DFT results

Ca2Au2Al (space group C2/c), (100) surface, 4.9 Å film by DFT-HSE06 (remark: doubtful) -> density of states within about 0.2 eV of the Fermi level 0.534 states/eV per atom
PtNiCo12Rh2 (space group No. 139) by DFT-r2SCAN (remark: doubtful: it includes the strain energy of another functional's geometry) -> energy of mixing from RhCo6Pt and RhCo6Ni in the P4/mmm structure 5.399 meV/atom
Co3Al2NiPt4 (space group No. 38) by DFT-HSE06 -> computed band gap 0.0 eV
VCa2O3 (space group No. 12), neutral vacancy on the oxygen sublattice (next to 3 Ca and 3 V), relative to the pure elements, supercell of 48 atoms by DFT-PBEsol -> formation energy 5.8 eV
TaW3SSe7 (space group P3m1) by vdW-DF3-opt1 -> density of states within about 0.4 eV of the Fermi level 0.215 states/eV per atom
Ni4IrSc5 (space group No. 123), (110) surface, thickness t = 8.8 Å by DFT-PBEsol -> surface energy 1.5 J/m2
Au2LiNaBr4 (space group No. 10) by DFT-PBEsol -> density 5.241 g/cm³, mean distance to the nearest neighbour 2.505 Å, mean distance from Li to its 6 nearest neighbours 2.728 Å, mean distance from Na to its 6 nearest neighbours 2.910 Å
In2Al5As5Sb2 (space group Cm), neutral Sb vacancy (site 2 of 2), 42-atom cell, from the pure elements by DFT-HSE06 (remark: doubtful: it includes the strain energy of another functional's geometry) -> formation energy 3.6 eV
Mg2Zn2Al (space group P4/mbm), (100) surface, 6.6 Å film by DFT (LDA) -> computed band gap 0.0 eV
BiY8Te4Se3 (space group No. 166), phosphorus substituting for selenium, on 1 of 6 sublattice sites by DFT-r2SCAN -> density of states within about 0.4 eV of the Fermi level 0.428 states/eV per atom
AlZn3Sc4 (space group No. 166), neutral zinc on the scandium site (8-fold site), simulation box of 32 atoms by DFT-HSE06 -> density of states within about 0.4 eV of the Fermi level 0.510 states/eV per atom
K2TlFeO4 (space group I-4) by N12 (remark: not the ground state) -> volume 18 Å³/atom
chalcopyrite AlCuSe2 (space group No. 122) by HSEsol -> computed widest gap near the Fermi level 2.246 eV, computed gap between filled and empty levels 2.246 eV [lab value: band gap 2.7 eV (chalcopyrite, 298 K)]
CdUO4 (space group No. 65), (010) surface, thickness t = 3.5 Å by SOGGA -> electron affinity 4.4 eV
MnIr3 (space group I4/mmm), Fe substituting for Mn, 1 in 8 by DFT-r2SCAN -> density of states within about 0.4 eV of the Fermi level 0.810 states/eV per atom, spin polarisation near the Fermi level 1.97 %, net spin moment of the cell 0.325 μB, largest spin moment on one atom 3.596 μB
SnAuSb (space group No. 216), bismuth substituting for antimony, on 1 of 8 sublattice sites by rev-vdW-DF2 -> density of states within about 0.4 eV of the Fermi level 0.402 states/eV per atom
NbPd3Zn2 (space group P4/mmm), (110) surface, 4.0 Å film by DFT-PBEsol -> computed band gap 0.0 eV
Ni7PdPtFe3 (space group No. 25), neutral palladium on the iron site (next to 10 Ni and 2 Pt), relative to the pure elements, supercell of 48 atoms by SevenNet-0 (machine-learned potential) -> formation energy 0.2 eV
GaNi8Sr4SiGe2 (space group No. 6) by DFT-r2SCAN -> density 5.825 g/cm³, mean distance to the nearest neighbour 2.507 Å, lattice constant a 5.680 Å, lattice constant b 6.571 Å, lattice constant c 8.120 Å, β of the conventional cell 90.02 °
GaInSc3N5 (space group No. 160), tin substituting for indium, on 1 of 4 sublattice sites by DFT-r2SCAN -> substitution energy 0.6 eV
UAsS (space group No. 139), (100) surface, thickness t = 7.6 Å by DFT-r2SCAN (remark: doubtful) -> work function 4.8 eV
Co3Rh (space group No. 221) by PET-OMat-S (machine-learned potential) -> lowest optical phonon at the zone centre (negative if imaginary) 125.5 cm⁻¹
AlCuPt2 (space group No. 123) by BEEF-vdW -> density of states within about 0.4 eV of the Fermi level 0.210 states/eV per atom
Pd3AuP8 (space group R-3), S substituting for P (next to 1 P and 3 Pd), 3.12% S by DFT-r2SCAN -> lattice constant a 8.219 Å, lattice constant c 10.03 Å, mean distance from the doped site to its 4 nearest neighbours 2.414 Å, change in volume per atom 0.405 %